Calculated properties

We ran PBEsol+DMFT on Cr5Ge3 (space group I4/mcm) and found that its largest lasting moment of a d shell in the paramagnet is 0.541 μB, its largest instantaneous moment of a d shell is 2.103 μB and its mass enhancement of the quasiparticles is 1.535.

When Fe2Pt2Pd5 (space group C2/m, no. 12) (spins ferromagnetic) is calculated with PBEsol, the volume is 14.1 Å³ per atom.

We ran LDA on TiRuNiSi3 (space group R3m, no. 160) (on the lattice of WRuNiSi3) and found that its calculated band gap is 0.00 eV.

We ran LDA on BaAlBO3F2 (space group P63/m, no. 176) (at 12 GPa) (remark: doubtful) and found that its hole mass (harmonic mean over directions) is 4.936 m_e.

When CsLaS2 (space group R-3m, no. 166) (-0.8% biaxial strain in the (11-20) plane) is calculated with HSE06@PBE, the calculated band gap is 3.33 eV.

When ZrCo2NiSi5 (space group P3m1) is calculated with r2SCAN, the density is 5.401 g/cm³, the mean distance to the nearest neighbour is 2.310 Å, the lattice constant a is 3.840 Å, the lattice constant c is 9.828 Å and the mean distance from the Zr site to its 10 nearest neighbours is 2.736 Å.

When Hf3Ta2N5 (space group C2/m, no. 12) is calculated with r2SCAN, the volume is 11.2 Å³ per atom.

We ran LDA on Fe2CoPdNi4 (space group P4/mmm) and found that its magnetic moment is 1.25 μB per atom.